Calculated properties

Calculations on the reaction MoHCp(CO)3(g) + 1/4 CH3CH2OH(g) → Mo(s) + 13/8 CH2CHCCH(g) + 1/4 CH3CHO(g) + 3/2 CO2(g) with RPBE//rev-vdW-DF2 (remark: this method missed its lab check, putting depositions too far uphill) yield a reaction energy without zero-point or thermal corrections of 2.61 eV, a reaction free energy at 200 °C with each gas at 1 bar of 0.89 eV, a reaction free energy at 300 °C with each gas at 1 bar of 0.55 eV and a reaction free energy at 400 °C with each gas at 1 bar of 0.20 eV.
Calculations on the reaction Ru(cod)(CO)3(g) + 19 H2O(g) → Ru(s) + 11 CO2(g) + 25 H2(g) (cod: 1,5-cyclooctadiene) with optB88-vdW//rev-vdW-DF2 (remark: this method missed its lab check, putting depositions too far uphill) yield a reaction energy without zero-point or thermal corrections of 7.05 eV, a reaction free energy at 200 °C with each gas at 1 bar of -5.66 eV, a reaction free energy at 300 °C with each gas at 1 bar of -7.39 eV and a reaction free energy at 400 °C with each gas at 1 bar of -9.17 eV.
Calculations on the reaction Rh(EtCp)(cod)(g) + 15 (CH3)2NNH2(g) → Rh(s) + 15 CH3NCH2(g) + 15 HCN(g) + 51/2 H2(g) (cod: 1,5-cyclooctadiene) with optB88-vdW//rev-vdW-DF2 (remark: this method missed its lab check, putting depositions too far uphill) yield a reaction energy without zero-point or thermal corrections of 26.54 eV, a reaction free energy at 200 °C with each gas at 1 bar of -8.57 eV, a reaction free energy at 300 °C with each gas at 1 bar of -14.33 eV and a reaction free energy at 400 °C with each gas at 1 bar of -20.18 eV.